Simulation summary

amorphous InGaZnO4 (cooled at 270 K/ps), O vacancy holding one H (charge 0; as H on metal; the missing O was bonded to 1 In, 1 Ga and 2 Zn; nearest metals Zn at 1.7 Å, In at 2.1 Å, Ga at 2.3 Å, Zn at 2.4 Å and In at 3.4 Å); HSE06 on r2SCAN geometries (remark: not checked against measurements; a learned potential made the glass; it may ionize in a larger cell; this form is never the stable one in HSE06); overall ESR hyperfine broadening from In, Ga and H nuclei (standard deviation σ) 215.5 mT; standard deviation of the full EPR spectrum due to In, Ga and H hyperfine splittings excluding the largest-contributing nucleus 59.3 mT; fractional spin participation ratio in a supercell of approximately 170 atoms 0.049
electron-induced heterolytic dissociation Ni(CO)2(NH3) → Ni(CO)2⁻ + NH3⁺ in the gas phase; B2GP-PLYP-D3(BJ)//ωB97X-D3(BJ) (remark: not checked against measurements; the double hybrid and the other functionals disagree; spin-contaminated); minimum energy thermochemically required for the reaction at 0 K 12.57 eV
substitutional Mg on Cu sites at the (101)[010] symmetric tilt grain boundary of θ-phase CuAl2, one solute atom per 0.92 nm²; RPBE (remark: not checked against measurements; a lower structure of the clean boundary exists); Rice-Wang strengthening energy per solute atom (positive = strengthening, negative = embrittling), solute in its most stable site on either fracture surface -0.96 eV
amorphous InGaO_x (In/Ga = 1/2), O atom (neighbours Ga at 1.84 Å (which has 3 O), Ga at 1.94 Å (5 O), Ga at 2.04 Å (5 O); 3.88 Å from the defect) at an O vacancy holding one H (charge 0; as H on metal; the missing O was bonded to 3 In and 1 Ga; nearest metals Ga at 1.8 Å, In at 2.2 Å, In at 2.4 Å, In at 2.8 Å and Ga at 3.0 Å); DFT (r2SCAN) (remark: a learned potential made the glass; this form is never the stable one in HSE06); s-channel spin population in the atom's projector augmented-wave sphere 0.007 electrons; p component of the local spin magnetization in the PAW sphere 0.083 electrons
the reaction CH2CHCHCO* + O* → CHCHCHCO* + OH* on Rh(111); harmonic transition-state theory on r2SCAN+rVV10//rev-vdW-DF2 (remark: the same calculation in rev-vdW-DF2 missed its lab check on barriers; the slab's lower magnetic state isn't used); log10 of the forward rate constant in s⁻¹ at 200 °C, per site at unit coverages -2.8; log10 of the forward rate constant in s⁻¹ at 300 °C, per site at unit coverages 0.0; log10 of the forward rate constant in s⁻¹ at 400 °C, per site at unit coverages 2.0; log10 of the reverse rate coefficient in s⁻¹ per surface site at 300 °C, for unit coverages of the reacting species 1.2
amorphous InGaZnO_x (In/Ga/Zn molar ratio 4/2/3), O atom (bonded to 2 In, 1 Ga and 1 Zn; 3.44 Å from the defect) at interstitial H (charge +1; as a hydroxyl; nearest metals In at 2.6 Å, In at 2.7 Å, Zn at 2.9 Å, In at 3.2 Å and In at 3.3 Å); DFT (r2SCAN) (remark: not checked against measurements; a learned potential made the glass; without the cell's charged background, about 0.2 eV higher per unit of positive charge; with the core hole its sign may differ); O 1s BE shift (initial state only) vs. mean O BE of the defect-free film 0.73 eV; initial-state O 1s core-level shift (CLS) from the same atom's binding energy in the pristine structure 0.01 eV
(0001) face of β-Si3N4 with 6.0 × 10¹⁴ NH2/cm² and 6.0 × 10¹⁴ NH/cm², recoil ejection of NH from the surface, kick along the outward normal to the group NH as a whole, which has 2 N-Si bonds to the surface and whose N lies 2.35 Å below the highest atom, 1.50 nm² cell at 0 K; HSE06 on r2SCAN geometries (remark: not checked against measurements); unrelaxed binding energy of NH (cost of removal as a neutral unit, all atoms fixed) 7.38 eV
gas-phase dissociation AlCl3(py)⁺ → AlCl2(py)⁺ + Cl, py: pyridine; ωB97M-V//ωB97X-D3(BJ) (remark: not checked against measurements); dissociation energy at 0 K 1.04 eV
amorphous InGaZnO_x (In/Ga/Zn molar ratio 1/4/1), Ga atom (bonded to 4 O; 3.77 Å from the defect) at an O vacancy holding one H (charge +1; as H on metal; the missing O was bonded to 3 Ga; nearest metals Ga at 1.8 Å, Ga at 2.3 Å, Ga at 2.8 Å, Ga at 3.0 Å and Ga at 3.1 Å); DFT (r2SCAN) (remark: such values missed their lab check; a learned potential made the glass); ⁷¹Ga quadrupole coupling C_Q (eQV_zz/h) 24.5 MHz; EFG asymmetry parameter η 0.69
rearranged OH-terminated amorphous SiO2 after adsorption of 1.4 HF/nm², reaction HF(g) → HF(surface, split or whole), 1.45 nm² cell; r2SCAN+rVV10 (remark: not checked against measurements; a rebuilt layer, which a real surface needn't reach; one patch of a glass that a learned potential made); coverage-averaged reaction energy, 0 → this coverage -1.05 eV; ΔE_r averaged over the coverage interval starting at 0.7 nm⁻² and ending at this coverage -0.90 eV
M-phase (P21/c) HfO2 (101) film with 7 layers of metal ions and vacuum on both sides, bare; r2SCAN+rVV10 (remark: the same calculation in HSE06 missed its lab check; the k-mesh can miss a band edge); ionisation potential from the bulk valence band maximum averaged over the two faces 6.35 eV
ruthenium monosilicide [Pm-3m], O bound to the Ru vacancy, O next to 2 Si and 1 Ru; r2SCAN+rVV10 on rescaled r2SCAN geometries (remark: not checked against measurements); binding energy of interstitial oxygen to the vacancy excluding ZPE (positive for attraction) 2.56 eV; E_b(O–vacancy) for interstitial O (positive = bound, incl. r²SCAN ZPE) 2.55 eV
CaHfO3 perovskite, (001) film at +3% biaxial strain, space group P21/m, pseudocubic axes a ≤ b; PBEsol on r2SCAN+rVV10 geometries (remark: not checked against measurements); site-averaged aa component of the O Born effective charge tensor -2.68 e; average Born dynamical charge of O along b -2.64 e; mean oxygen Born dynamical charge along c -2.71 e
oxygen vacancy near the a-Al2O3/a-In3GaZn2O8 interface, 1.3 Å into the amorphous Al2O3 from interface 1, total charge +1, reaction: H in the O vacancy → the vacancy + H on a nearby anion; HISS + transition-state theory with a kT/h prefactor (remark: one path at one site in one model; an end point may not be fully relaxed; not checked against measurements); decadic logarithm of the ZPVE-corrected rate constant of the reverse reaction in s⁻¹ at 125 °C 0.3; decadic logarithm of the ZPVE-corrected rate constant of the reverse reaction in s⁻¹ at 400 °C 5.7
hydroxylated wurtzite ZnO(0001) surface with a bridging OH density of 5.6 nm⁻², reaction O-H* + HfCl4 → O-HfCl3* + HCl (first ligand exchange), 1.08 nm² cell; r2SCAN+rVV10 (remark: the polar slab has an unscreened field); Hf-O bond length of the newly formed bond in the product 1.83 Å
HZO [Pc], complex of an O vacancy defect and substitutional Al on the Hf site, polar orthorhombic phase, Hf and Zr in alternate (001) planes, charge 0, spin 1/2, on the O site with 2 Hf and 2 Zr at a mean 2.19 Å, about C1 symmetry, nucleus: O with 2 Zr at 2.04 to 2.12 Å and 1 Hf at 2.14 Å, 5.13 Å from the atom with the most spin; DD-PBE0 on HSE06 geometries; ¹⁷O A_iso -9.35 MHz; electron–nuclear dipolar coupling constant T for ¹⁷O (A∥ = A_iso + 2T) -1.76 MHz; e²qQ/h for ¹⁷O 1.90 MHz; net unpaired spin inside the atomic Voronoi polyhedron 0.012 electrons
the reaction RuCl2(CO)2* → RuCl(CO)2* + Cl* on Al-terminated RuAl(100); RPBE//rev-vdW-DF2 (remark: the barrier may be too low, as DFT didn't follow the whole path; the top lies below the separated reactants or products); intrinsic activation energy of the surface step, from the adsorbed reactant -0.08 eV
Mo3Al [Pm-3n], atomic site-swapping disorder, long-range order parameter 0.89, where 1 is ordered and 0 random, atoms at rest, averaged over directions; LDA + Kubo-Greenwood on PBEsol geometries (remark: not checked against measurements); residual electrical resistivity 103 uOhm cm
isolated neutral Ti–Pd diatomic system, lowest electronic state found, the interaction energy over the bare nuclei's repulsion; scalar-relativistic r2SCAN (remark: not checked against measurements); screening function χ at an internuclear separation of 0.25 Å 0.178; screening function χ at an internuclear separation of 0.3 Å 0.141; screening function χ at an internuclear separation of 0.35 Å 0.110; screening function χ at an internuclear separation of 0.4 Å 0.0879; screening function χ at an internuclear separation of 0.45 Å 0.0713; screening function χ at an internuclear separation of 0.5 Å 0.0584
amorphous In-Ga-Zn oxide (In:Ga:Zn = 10:1:1), 6 Ga atoms, defect-free, quenched sample 3; DFT (r2SCAN) (remark: such values missed their lab check; a learned potential made the glass); ⁷¹Ga C_Q magnitude averaged over all sites 11.9 MHz; site-averaged magnitude of the ⁷¹Ga NMR quadrupolar coupling C_Q (3 sites with 5 O in the first coordination shell) 11.0 MHz
MeCHO adsorbed on TiN(111), with a full layer of O in the places of the next N, coverage 1.08 per nm², intact; vdW-DF2 (remark: not checked against measurements; an idealized termination; a bond of the surface opens); adsorption energy (negative if bound) -1.20 eV
the gas-phase dissociation BBr2 → BBr + Br; CCSD(T)//ωB97X-D3(BJ) (remark: not checked against measurements); bond dissociation energy (BDE) at 0 K 2.62 eV
L10 PtCd, r2SCAN structure; r2SCAN + Boltzmann transport with a constant relaxation time (remark: this method missed its lab check on Hall coefficients for a constant mean free path; the mean Hall coefficient's sign depends on the scattering that is assumed); ordinary R_H at 295 K (H ∥ a, low-field limit, negative if electron-like) -0.456 ×10⁻¹⁰ m³/C; ordinary part of the weak-field Hall coefficient at 295 K for H//c (R_H < 0 if electron-like) 1.18 ×10⁻¹⁰ m³/C; ordinary ⟨R_H⟩ (295 K, B → 0, orientation average) 0.088 ×10⁻¹⁰ m³/C
carbon [Fd-3m], struck C lattice atom, bonded to 4 C, 184-atom cell at 0 K, kicked along [-1 -0.48 0.9], 16° from pointing at a bonded neighbour, on a line that passes 0.4 Å from the C atom 1.5 Å ahead, one trajectory after a recoil of 56.3 eV; r2SCAN molecular dynamics; number of carbon vacancies remaining 1; number of displaced atoms remaining (interstitial, off-site or antisite) 2; number of same-species replacements 1; final displacement of the primary knock-on atom 2.0 Å
free-standing rs-MgO(110) (bulk space group Fm-3m, thickness of 10 cation layers), 2×2 cell, with 5 HF taken up on each face per 50 Å² cell; r2SCAN+rVV10 (remark: not checked against measurements); mean interplanar spacing of cation planes 1 and 2 over both film surfaces, indexed from each surface inwards 1.614 Å; mean interplanar spacing of cation planes 2 and 3 over both film surfaces, indexed from each surface inwards 1.435 Å; mean interplanar spacing of cation planes 3 and 4 over both film surfaces, indexed from each surface inwards 1.502 Å; mean interplanar spacing of cation planes 4 and 5 over both film surfaces, indexed from each surface inwards 1.470 Å; mean interplanar spacing of cation planes 5 and 6 over both film surfaces, indexed from each surface inwards 1.489 Å
Br-covered Cu(111) at a coverage of 18.2 Br atoms/nm², starting from the clean surface, 0.66 nm² cell; r2SCAN+rVV10 (remark: a rebuilt layer, which a real surface needn't reach); pre-modification mean Bader charge of surface Cu that becomes bonded to 2 added Br -0.03 e; mean Bader charge of surface Cu bonded to 2 added Br, after modification 0.27 e; avg. Cu-Cu back bond length, surface before modification, intact bonds, surface Cu with 2 added Br 2.511 Å; mean Cu–Cu back-bond length after modification, intact back bonds of surface Cu bonded to 2 added Br 2.538 Å
amorphous Al2O3 surface bearing 7.2 OH groups per nm², reaction O-H* + Mo(PhEt)2 → O-Mo(PhEt)(PhEt·H)* (Mo(PhEt)2 = bis(ethylbenzene)molybdenum) at a full inhibitor layer of bis(dimethylamino)dimethylsilane (bound by SiMe2(NMe2)2 + H* → SiC4H12N* + C2H7N; 1.8 per nm²), 1.11 nm² cell; r2SCAN+rVV10 (remark: not checked against measurements; a spectator ligand has slipped on or left its metal; an unconfirmed saddle; crowded by its periodic images; one patch of a glass that a learned potential made; the slab has a lower form); activation barrier relative to the adsorbed state 3.21 eV
clean Ir(111), N atom (in C9H17N2Zr; bonded to 2 C and Zr, and to Ir of the surface; one of 2 alike) of reacted ZrCp(NMe2)3 (split into C9H17N2Zr (on Ir) and C2H6N (on Ir)), coverage 0.98 per nm²; PBEsol ΔSCF on r2SCAN+rVV10 geometries (remark: its lab check passed, but had no case like this; other products may be lower); E_B(N 1s) (E_F = 0, calibrated to one experimental line) 398.82 eV
gaseous InCl(NH3), name: amminechloroindium; ωB97M-V//ωB97X-D3(BJ); weight of In-centered 5s orbitals in the vertical-ionization hole orbital 49 %; weight of Cl-centered 3p orbitals in the vertical-ionization hole orbital 29 %; weight of In-centered 5p orbitals in the vertical-ionization hole orbital 12 %; weight of N-centered 2p orbitals in the vertical-ionization hole orbital 6 %; hole-orbital RMS radius (vertical ionisation) 2.1 Å
the gas-phase reaction RhCl(PF3)2 → RhCl(PF3) + PF3; a collision-limit estimate on CCSD(T)//PBE0-D3(BJ) (remark: not checked against measurements; spin-orbit coupling is treated only roughly; a ground state's spin is unsure); common logarithm of an upper bound on the high-pressure-limit rate constant in s⁻¹ at 200 °C -4.5; common logarithm of an upper bound on the high-pressure-limit rate constant in s⁻¹ at 300 °C -0.4; common logarithm of an upper bound on the high-pressure-limit rate constant in s⁻¹ at 400 °C 2.5
wurtzite GaN with Be on 25% of the cation sites and Sn on 25% of the cation sites, stress-free, one quasi-random Ga24Be12Sn12N48 cell, single domain; hybrid DFT (HSE06) (remark: not checked against measurements); piezoelectric constant e33 1.07 C m⁻²; piezoelectric constant e31 -0.41 C m⁻²; piezoelectric constant e15 -0.21 C m⁻²; e31,eff of a substrate-clamped thin film -0.72 C m⁻²
gas-phase DEA reaction MoH6 + e⁻ → MoH5 + H⁻; r2SCAN-D4//ωB97X-D3(BJ) (remark: not checked against measurements); minimum energy thermochemically required for the reaction at 0 K 1.86 eV